{"compound": "La2NiTcO6", "space_group": "P21/c", "system": "double counting: following, kelvin: 600", "method": "PBEsol+DMFT at 600 K", "magnetic-ion contribution to the states at the poorer edge of that gap [%]": 61}
{"compound": "low-temperature orthorhombic La2CuO4", "system": "double counting: following, kelvin: 600", "method": "PBEsol+DMFT at 600 K", "magnetic-ion contribution to the states at the poorer edge of that gap [%]": 70}